Simulation summary

Crystal	Space group	System	Method	Remark	Result
bare (111)B face of GaAs reconstructed with 2×2 periodicity	-	reaction Si2H6(g) → SiH3* + SiH3* (dissociative adsorption) at two atoms of one trimer (bare As and bare As), 1.66 nm² cell	transition-state theory on RPBE//r2SCAN+rVV10	r2SCAN+rVV10 missed its lab check on barriers	log10 of the reaction rate per free site in s⁻¹ from the gas at 1 Torr and 400 °C -12.6; log10 of the reaction rate per free site in s⁻¹ from the gas at 1 Torr and 550 °C -9.8; log10 of the reaction rate per free site in s⁻¹ from the gas at 1 Torr and 700 °C -7.8
V_O near the SiO$_{2}$/GaN(1-100) interface	-	0.7 Å into the amorphous SiO2 from interface 1, total charge 0, reaction: the O vacancy + H2 → 2 H on its cations	HISS	one path at one site in one model; an end point may not be fully relaxed; not checked against measurements	energy at the top of the minimum-energy path relative to the unreacted neutral site and isolated H$_{2}$ 2.19 eV
AlN (P63mc) with Te on 6.25% of the N sites (3.0×10²¹ cm⁻³)	-	periodic array of neutral dopants, at the undoped r2SCAN lattice, no spin-orbit coupling	TASK on r2SCAN geometries	not checked against measurements; the structure may be peculiar to so small a cell	VBM energy of the doped crystal relative to the pristine VBM, after alignment at the host cores 0.493 eV; VBM spectral weight 58 %; Te character of the VBM 30 %; valence band edge spin splitting (minority minus majority) 0.020 eV
clean Pd(111)	-	reaction WCl5 → WCl4* + Cl* (dissociative adsorption), 1.05 nm² cell	rev-vdW-DF2//r2SCAN+rVV10	not checked against measurements; its electronic state is in doubt	pre-reaction adsorption energy, negative when bound -3.03 eV; E$_{rxn}$ (product vs. separated reactants) -2.95 eV; reaction energy for the lowest-energy site found, from separated reactants to product -3.44 eV
clean α-Al$_{2}$O$_{3}$(0001) slab	-	C atom (bonded to O and Co; C-O 1.17 Å, C-Co 1.74 Å; one of 2 alike) of intact adsorbed dicobalt hexacarbonyl tert-butylacetylene, coverage 0.73 per nm²	r2SCAN+rVV10	a bond of the surface opens	height z (z = 0 at the top heavy atom of the adsorbate-free surface) 2.6 Å
amorphous Ni$_{55}$W$_{45}$ with one added Si atom	-	relaxed from the largest voids, mean over sites	r2SCAN meta-GGA	this method missed its lab check; a learned potential made the glass; single hops understate the barrier to diffusion	energy barrier of the most facile single hop 1.56 eV
the reaction CH3* → CH2* + H* on Al/Sc-terminated Al3Sc(111) precovered with 8.6 CH3 per nm²	-	1.16 nm² cell	optB88-vdW//rev-vdW-DF2	the same calculation in rev-vdW-DF2 missed its lab check on clean surfaces' barriers	reaction barrier measured from the adsorbed reactant 1.15 eV; reverse activation barrier from the separately adsorbed products 1.37 eV; transition-state destabilization relative to the clean surface, both energies referenced to the gas (positive = less stable) 0.83 eV
Si(100)-(2×1), with one H on each dimer atom	-	reaction Si-H* + Si3H8 → Si-SiH2(SiH3)* + SiH4 (ligand exchange on a hydrogen-ended surface), 1.18 nm² cell	RPBE//r2SCAN+rVV10	not checked against measurements	reactant E$_{ad}$ (negative for exothermic adsorption) 0.43 eV; ΔE from infinitely separated reactants to infinitely separated products 0.09 eV; E(adsorbed products before desorption) − E(separated reactants) 0.34 eV; E$_{des}$ of the gas-phase product -0.24 eV
the reaction Ir(cod)(Cp)* → Ir(cod)* + (Cp)* on Ir(100)	-	cod: 1,5-cyclooctadiene	harmonic transition-state theory on rev-vdW-DF2	this method missed its lab check on barriers; DFT didn't follow the whole path	log10 of the forward rate constant in s⁻¹ at 200 °C 10.1; log10 of the forward rate constant in s⁻¹ at 300 °C 10.4; log10 of the forward rate constant in s⁻¹ at 400 °C 10.7; log10 of the backward rate constant in site⁻¹ s⁻¹ at 300 °C and unit coverages -23.9; log10 of the reaction probability per incident gas molecule at 300 °C 0.0
BiSbTe3	P2/m	Se on Te's site, an ordered alloy, on the 1e site with 2 Sb + 4 Bi neighbours at a mean 3.23 Å	DD-RSH-CAM	-	nearest-neighbor Se-Bi distance (charge state 0) 3.11 Å; off-center displacement of Se (charge state 0) 0.01 Å
wurtzite AlN co-doped with Zn (8.33% of cation sites) and Hf (8.33% of cation sites)	-	(0001) film at +1% biaxial strain, one quasi-random Al40Zn4Hf4N48 cell, uniform polarization reversal through the layered hexagonal structure	DFT-LDA	not checked against measurements	energy barrier for polarization reversal 262.5 meV per formula unit; energy difference between the reversed and initial states at fixed dopant positions 0.0 meV per formula unit; half of the polarisation reversal 2P_s along the c-axis 120.8 μC/cm²
amorphous ZrF4	-	reaction Zr(OCH3)* + F* + CH3OH(g) → Zr(OCH3)2* + HF(g) at a top Zr atom (originally bonded to 6 F), 1.39 nm² cell	HSE06-D3(BJ)//r2SCAN+rVV10	not checked against measurements; one site of one small amorphous model	energy of reaction for ligand uptake 0.12 eV